SiBr3CH3 adsorbed on the Mo(110) surface by r2SCAN+rVV10//rev-vdW-DF2 (remark: the same calculation in rev-vdW-DF2 missed its lab check on binding energies) → harmonic free energy of adsorption at 10 Pa (200 °C) 0.15 eV, harmonic free energy of adsorption at 10 Pa (300 °C) 0.40 eV, harmonic free energy of adsorption at 10 Pa (400 °C) 0.65 eV